Q: What does r²SCAN with half a core hole give for an O atom (neighbours Ga at 1.80 Å (which has 4 O), Ga at 1.82 Å (5 O), Zn at 2.09 Å (5 O); 3.04 Å from the defect) at an O vacancy (charge +2; the missing O was bonded to 3 Ga; nearest metals Ga at 2.6 Å, Ga at 2.7 Å, Ga at 2.8 Å, Ga at 3.0 Å and Ga at 3.4 Å) in amorphous gallium-zinc oxide (5:1 Ga:Zn) (convolved with a 1 eV broadening function, energies calibrated on the observed peak of ZnO) (remark: such values missed their lab check; a learned potential made the glass)?
A: The O K-edge absorption threshold (taken at a cross-section of 0.25 Mb) is 532.54 eV, the O K-edge absorption centroid position in the 528–548 eV window is 539.44 eV, the photon energy of the 1st of 2 absorption maxima at the oxygen K edge is 536.3 eV and the O K-edge NEXAFS peak energy (2nd peak out of 2) is 540.5 eV.